Computed values

Task: estimate the r²SCAN shifted to the HSE06 gap result for tetragonal KMgCl2F [P4/mmm].
Answer: onset of direct absorption at 1 per μm 7.15 eV, calculated onset above band gap 0.40 eV, onset of direct absorption at 10 per μm 7.98 eV, direct absorption at 589 nm 0.00 per μm and efficiency of an ideal solar cell 0.5 μm thick by direct absorption 0.0 %